a ferroelectric Pca2_1 Hf0.5Zr0.5O2(001) film sandwiched between N-terminated TiN(111) electrodes under short-circuit conditions (single-domain ordered alloy with 8 cation layers, abrupt contacts to rock-salt TiN strained to the film's lattice, zero of polarization at cubic fluorite, polarized toward the top contact, where 1/2 O is added per outermost cation) was studied in r²SCAN+rVV10 (remark: not checked against measurements; an electrode reconstructed; an electrode reconstructed in the reference capacitor), where its change in the top electron barrier on going from the stoichiometric to the off-stoichiometric interface equals -1.58 eV.

a polar Pca2_1 Hf0.5Zr0.5O2(001) slab between the (110) faces of two tungsten electrodes shorted together (8 cation planes thick, ordered alloy, bcc W strained to fit the film, single domain, polarization counted from cubic fluorite, with Ga in place of all the outermost cations and 1/2 O removed for each outermost cation at its top interface, polarized toward the top interface) was studied in RPBE on r²SCAN+rVV10 geometries (remark: not checked against measurements; an interface reacted), where its change in the top electron barrier on going from the stoichiometric to the off-stoichiometric interface equals -0.12 eV.